With AM05, we obtain for C2 Hf1 Zr1 (space group No. 141) a formation enthalpy of -0.99 eV atom⁻¹.

Calculations on Cu1 Mg1 Sn1 (space group No. 216) with PBEsol yield a formation enthalpy of -0.20 eV atom⁻¹.

With r2SCAN, we obtain for HfWCN (space group P3m1) a formation enthalpy of -0.69 eV atom⁻¹.

With PBE, we obtain for SiSn (space group Imm2) a formation enthalpy of 0.23 eV atom⁻¹.

Calculations on B6 Nb1 Ti2 (space group No. 166) with r2SCAN (remark: doubtful: it includes the strain energy of another functional's geometry) yield a formation enthalpy of -0.98 eV atom⁻¹.

With LDA, we obtain for Mo1 N1 Ti1 (space group No. 109) a formation enthalpy of -1.13 eV atom⁻¹.

Calculations on Na4Br3F (space group Pm-3m) with PBEsol yield a formation enthalpy of -1.81 eV atom⁻¹.

Calculations on Mo1 N4 Nb3 (space group No. 187) with AM05 yield a formation enthalpy of -0.98 eV atom⁻¹.